Computed values

ωB97M-V//r²SCAN+rVV10 predicts that the ligand transfer F* + Al(CH3)3 → CH3* + AlF(CH3)2, which hands CH3 to the added Al atom (originally bonded to 5 F; already with 2 CH3 in place of as many F) on α-AlF3(01-12) with a single AlF3 ad-unit (1.92 nm² supercell) (remark: r2SCAN+rVV10 missed its lab check on barriers; a lower path may exist; other bonds change too; the saddle may be that of another motion) has an activation barrier relative to the adsorbed state of 1.84 eV, a ΔE_TS (relative to the separated reactants) of -0.10 eV and an E_TS − E_products(ads) of 1.02 eV.

HSE predicts that N-on-O substitutional defect near the amorphous HfO2/amorphous In2O3 heterointerface (5.5 Å deep in a-In2O3, measured from interface 1) (remark: one site in one model; shallow levels aren't counted; includes a wider rearrangement of the stack; a lower state of another sort isn't counted) has an energetically favored charge state with the Fermi level at the top of the valence band of amorphous In2O3 of 7 e and a thermodynamically stable charge state for E_F at the a-In2O3 CBM of 5 e.

a collision-limit estimate on ωB97M(2)//PBE0-D3(BJ) gives the gas-phase reaction YCl2(OMe) → YCl2 + OMe (remark: not checked against measurements) an upper bound on log10(k∞/s⁻¹) at 200 °C of -35.7, an upper bound on log10(k∞/s⁻¹) at 300 °C of -26.3 and an upper bound on log10(k∞/s⁻¹) at 400 °C of -19.7.

DD-r²SCAN predicts that a pair made of a carbon-for-oxygen substitution and copper in an interstitial position in quartz (silica) (No. 154) (overall spin moment 1 μB when the defect charge is -2, 0 μB when it is -3, metastable arrangement when it is -3) (remark: one charge is never the lowest (negative U); an unsure charge correction) has a ΔQ (-2/-3) of 6.05 amu^½ Å and a max. atomic displacement, -2/-3 of 0.54 Å.

LAK on r²SCAN geometries gives an In atom (bonded to 5 O; to 6 O without the defect; 3.38 Å from the defect) at interstitial H (charge -1; as a hydroxyl; nearest metals Ga at 2.5 Å, In at 2.7 Å, Ga at 3.1 Å, In at 3.2 Å and Ga at 3.2 Å) in a-In-Ga-O (cation ratio In:Ga = 1:2) (remark: such values missed their lab check, which had only other elements; a learned potential made the glass; the structure isn't a minimum in HSE06; metals trap two of the electrons, and in HSE06 such forms are almost never as stable as charge +1; includes a lasting rearrangement of the glass) a C_Q(¹¹⁵In) of 369 MHz.

ωB97M-V//ωB97X-D3(BJ) gives the gas-phase protolysis MoH2Cl2 + H2 → MoH3Cl + HCl (remark: this method missed its lab check on transition metals' reaction enthalpies) an enthalpy of reaction at 298 K of 136.7 kJ mol⁻¹, a Gibbs free energy change for the reaction at 100 °C and 1 bar of 130.6 kJ mol⁻¹, a Gibbs free energy change for the reaction at 200 °C and 1 bar of 129.1 kJ mol⁻¹, a Gibbs free energy change for the reaction at 300 °C and 1 bar of 127.7 kJ mol⁻¹ and a Gibbs free energy change for the reaction at 400 °C and 1 bar of 126.3 kJ mol⁻¹.

r²SCAN+rVV10 gives a lone Ag adatom on biaxially stretched single-layer MoS2 (3% tensile strain) (remark: this method missed its lab check on barriers) a lowest-barrier direction's hop activation energy of 0.069 eV.

r²SCAN ΔSCF on r²SCAN+rVV10 geometries predicts that a C atom (in C2H6Al; bonded to 3 H and Al; C-Al 1.98 Å) of the adsorbed product of the step AlMe3 → AlMe2* + Me* on bare InP(110) (coverage 0.68 per nm²) (remark: not checked against measurements; the product may have lower forms) has a C 1s photoelectron binding-energy shift ΔE_b, taking C bonded to 3 H and Al in gaseous (CH3)3Al as zero of -0.91 eV, a ΔBE_initial(C 1s) vs. C bonded to 3 H and Al in AlMe3(g) of 1.14 eV and a final-state (screening) contribution to the C 1s core-level shift relative to C bonded to 3 H and Al in gaseous AlMe3 of -2.05 eV.

r²SCAN-D4/SMD//B3LYP-D4 with 12 explicit outer waters predicts that the aqueous half-reaction [Sn(C6H5O7)(OH)3]²⁻ + 2 H⁺ + 2 e⁻ ⇌ [Sn(C6H4O7)(H2O)]²⁻ + 2 H2O (ligand, in any protonation state: citrate) (remark: the method's mean absolute error on like measurements is 0.30 V) has a standard reduction potential vs. SHE of 0.04 V.

harmonic transition-state theory on r²SCAN+rVV10//rev-vdW-DF2 gives N(CH3)3 release from AlH3(N(CH3)3)* on Mo(110) precovered with 5.3 Br per nm², leaving AlH3* and N(CH3)3* (supercell area of 1.12 nm²) (remark: the same calculation in rev-vdW-DF2 missed its lab check on clean surfaces' barriers; the layer rearranges into a higher form than its reference, and a lower one may exist; it may split as it lands; only an estimate, as no saddle converged; may be too fast, as any rise to the separated fragments isn't counted) a 200 °C forward rate constant, log10(k/s⁻¹) of -5.9, a 300 °C forward rate constant, log10(k/s⁻¹) of -2.4 and a 400 °C forward rate constant, log10(k/s⁻¹) of 0.1.

PBEsol ΔSCF on r²SCAN+rVV10 geometries gives a surface Ir atom (bonded to 9 Ir, and to P of the adsorbate; 0.2 Å above the adsorbate-free surface's top heavy atom) beside intact adsorbed PCl3 on bare Ir(111) surface (adsorbed at an areal density of 0.98/nm²) (remark: its lab check passed, but had no case like this; at best metastable, as a reacted form is lower) an Ir 4f7/2 core-level binding energy (CLBE, Fermi-level reference, aligned to one measured peak) of 60.80 eV and an Ir 4f7/2 core-level shift with respect to the substrate line of -0.01 eV.

rev-vdW-DF2 predicts that the band of the skeletal bend at C bonded to three C and Ru (the higher in wavenumber of 2 such; one mode per cell) at the reacting site after the step N-H* + Ru(EtCp)(dmpd) → N-Ru(EtCp)* + Hdmpd (dmpd = 2,4-dimethylpentadienyl) on β-Si3N4(0001) covered with NH2 (6.0 nm⁻²) and NH (6.0 nm⁻²) (1.5 nm² surface cell) (remark: not checked against measurements; the product may have lower forms) has an IR intensity per cell from the dynamic dipole normal to the surface of 1.7 km/mol.

LAK on r²SCAN geometries gives an O atom (neighbours In at 2.07 Å (which has 5 O), In at 2.12 Å (6 O), In at 2.20 Å (5 O); 2.66 Å from the defect) at interstitial H (charge -1; as H on metal; nearest metals In at 1.8 Å, In at 2.0 Å, In at 2.9 Å, In at 3.1 Å and In at 3.1 Å) in In2O3 (amorphous) (remark: such values missed their lab check; a learned potential made the glass; usually not the lowest form at this charge; includes a lasting rearrangement of the glass; the sign means little, as η is near 1) an electric quadrupole coupling constant C_Q of the O-17 nucleus of 2.65 MHz and a quadrupolar asymmetry of 0.99.

RPBE on r²SCAN geometries gives Bi on Ta's site in Ta4N3 (I4/mmm) (vacancy-ordered rock-salt structure, the lowest of the inequivalent sites) (remark: not checked against measurements) a Bi impurity formation energy, referenced to bulk Bi and bulk Ta of 5.37 eV.

harmonic transition-state theory on RPBE//rev-vdW-DF2 predicts that O2(ads) → 2 O(ads) on the Ru(0001) surface with a preadsorbed hfac coverage of 1.3 nm⁻² (1.59 nm² cell, hfac: hexafluoroacetylacetonate) (remark: an adsorbed state may be short-lived; it may split as it lands; no saddle was found on the path) has a 200 °C forward rate constant, log10(k/s⁻¹) of 13.0, a 300 °C forward rate constant, log10(k/s⁻¹) of 13.1 and a 400 °C forward rate constant, log10(k/s⁻¹) of 13.1.

HSE predicts that a palladium-for-gallium substitution in beta-gallium(III) oxide (charge 0, spin 1/2, on the Ga site with 6 O at a mean 2.00 Å, about C1 symmetry, nucleus: O with 3 Ga at 1.88 to 2.13 Å and 1 Pd at 2.00 Å, 2.0 Å from the atom with the most spin) (remark: the sign means little, as η is near 1) has a nuclear quadrupole coupling constant of ¹⁷O of -3.16 MHz and a η_EFG of 0.98.

rev-vdW-DF2 predicts that the reaction Rh(EtCp)(cod)* + O* → Rh(cod)* + cyclo[C(CH2CH3)CH(O)CHCHCH]* on Rh(100) (cod: 1,5-cyclooctadiene) (remark: this method puts whole depositions too far uphill; an adsorbed state has a lower form, perhaps behind a barrier) has a reaction energy with each species adsorbed separately of -1.83 eV.

ωB97M-V//r²SCAN+rVV10 predicts that the etch step (*C)2CH2 + H(g) → (*C)CH3 + *C• (H• breaking the C-C back bond; once the site has reacted with 1 H2) on H-terminated diamond(100)-(2×1) with one H per dimer atom (1.01 nm² supercell) (remark: r2SCAN+rVV10 missed its lab check on barriers; semilocal DFT tends to lower or remove radicals' barriers) has an activation barrier relative to the adsorbed state of 1.65 eV, a ΔE_TS (relative to the separated reactants) of 1.68 eV, a reverse activation energy of 1.59 eV and a max_(i<j) (E_j − E_i) along the reaction path of 1.68 eV.

r²SCAN gives B substituting for Si at the coincidence interface of tetragonal WSi2(110) with Si-terminated 3C-SiC(111) (one solute atom per 0.71 nm², matched at 4:9 surface cells, rotated by 0.2°, SiC strained by -1.7% and -2.5%) (remark: not checked against measurements; an idealized interface, with no sites tried inside the SiC) a bulk-to-free-surface segregation energy of a substitutional solute, bulk WSi2 to WSi2 fracture surface (negative ⇒ segregation favoured) of 0.01 eV.

LAK on r²SCAN geometries predicts that an O atom (bonded to 1 In and 2 Ga at 1.83 to 2.20 Å) in amorphous indium gallium zinc oxide with an atomic ratio of In:Ga:Zn = 1:4:1 (quenched sample no. 3, free of defects) (remark: such values missed their lab check; a learned potential made the glass) has an electric quadrupole coupling constant C_Q of the O-17 nucleus of 5.49 MHz.

DD-PBE0 on r²SCAN geometries gives an excess Mn atom dissolved in fluorosilicate glass (SiOF) at 7% F (energetically preferred site of each cell, arithmetic mean over cells) (remark: not checked against measurements; the glass is a bond-switching model) an E(+/2+) - E_VBM of 6.02 eV and an E(0/+) - E_VBM of 6.52 eV.

B2GP-PLYP-D3(BJ)//ωB97X-D3(BJ) gives the gas-phase dissociative ionization e⁻ + Zr(NH2)(NMe2) → Zr(NH2) + NMe2⁺ (rearranged) + 2 e⁻ (remark: not checked against measurements; a ground state's spin is unsure; spin-contaminated) a thermodynamic threshold energy at 0 K of 9.59 eV.

r²SCAN+rVV10 + SOC predicts that an adatom of Ni on free-standing pentagonal monolayer PdS2 (remark: such values missed their lab check) has an E(0/+) - E_VBM of -0.73 eV, an E_CBM - E(0/+) of 2.14 eV, a CTL (+1/0) w.r.t. vacuum of -6.48 eV, an E(-/0) - E_VBM of 1.34 eV, an E_CBM - E(-/0) of 0.07 eV and a CTL (0/-1) w.r.t. vacuum of -4.40 eV.

optB88-vdW//rev-vdW-DF2 gives SiHCl3(ads) → SiHCl2(ads) + Cl(ads) over Cp-precovered (1.9 per nm²) Ni/Si-terminated NiSi(111) (supercell area of 1.54 nm²) (remark: the same calculation in rev-vdW-DF2 missed its lab check on clean surfaces' barriers; the surface itself rearranges; the layer rearranges into a higher form than its reference, and a lower one may exist; a lower path, on which other bonds change too, may exist; the saddle is mainly another motion than the bond's breaking) an E_TS − E_IS, with the adsorbed reactant as initial state of 1.09 eV, a transition-state energy relative to the separately adsorbed products of 2.62 eV and an E_TS − E(gas-phase reactant) of 0.42 eV.

r²SCAN gives a vacancy of Ga in zinc-blende GaP (F-43m) (net spin 2 μB at charge -1 and 1 μB at charge -2) a ΔQ (-1/-2) of 2.19 amu^½ Å and a max. atomic displacement, -1/-2 of 0.12 Å.

r²SCAN+rVV10 predicts that the etch step CHF3(g) → CF2 (near the surface, with no covalent bond to it) + F (on 1 Al) + H (on 1 N) (CHF3 breaking its C-F bond) on (10-10) face of AlN with no preadsorbed species (cell area 0.93 nm²) (remark: other bonds change too) has a ΔE_ZPE, adsorbed reactant to TS of -0.16 eV and a zero-point vibrational energy (ZPVE) contribution to the transition state energy relative to isolated reactants of -0.14 eV.

r²SCAN+rVV10//rev-vdW-DF2 predicts that cyclo[CH2CH2CH2CH2CH] adsorbed on Al-terminated NiAl(100) (remark: the same calculation in rev-vdW-DF2 missed its lab check) has an energy of formation from CH4(g) and H2(g) of 3.40 eV.

r²SCAN+rVV10 gives the band of the S-H stretch of weakly hydrogen-bonded SH2 bonded to Zn (the lower in wavenumber of 2 such; one mode per cell) at the reacting site before the step S-H* + HfCl4 → S-HfCl3* + HCl on H2S/zb-ZnS(110) (one molecule per top-layer Zn, 1/3 dissociated into SH and H) (1.2 nm² surface cell) a mean length of the bonds involved in the stretch of 1.368 Å, a k_∥ (Cartesian, interatomic, along the bond) of 20.2 eV/Å² and a hydrogen-bonding distance r(H···S) of 2.37 Å.

r²SCAN predicts that an O atom (bonded to 3 Ga; to 2 Ga and 1 Zn without the defect; 2.64 Å from the defect) at an O vacancy holding one H (charge -1; as H on metal; the missing O was bonded to 3 Ga and 1 Zn; nearest metals Ga at 1.6 Å, Ga at 1.7 Å, Ga at 2.3 Å, Zn at 2.6 Å and Ga at 3.4 Å) in a-Ga-Zn-O (cation ratio Ga:Zn = 5:1) (remark: such values missed their lab check; a learned potential made the glass; metals trap two of the electrons) has an electric quadrupole coupling constant C_Q of the O-17 nucleus of 5.49 MHz and a quadrupolar asymmetry of 0.33.

r²SCAN-D4//ωB97X-D3(BJ) predicts that the gas-phase dissociative electron attachment e⁻ + AlMe2(hmds) → AlMe(hmds)⁻ + CH3 (hmds: bis(trimethylsilyl)amido) (remark: not checked against measurements) has a thermodynamic threshold energy at 0 K of 2.34 eV.

r²SCAN predicts that a vanadium-for-tantalum substitution in tantalum nitride (TaN) (No. 189) (most favorable crystallographically distinct site) (remark: not checked against measurements; may not be converged with the cell's size) has a V impurity formation energy, referenced to bulk V and bulk Ta of 0.43 eV.

B3LYP-D4/C-PCM with no outer waters predicts that [La(C2O4)2(H2O)4]− in water (dodecahedral, singlet, ligand bound by 4 carboxyl O; ligand, in any protonation state: oxalate) has an O–H bond length for the most positively charged H of 0.970 Å, a ZPE of 377.6 kJ mol⁻¹ and a CN(La) of 8.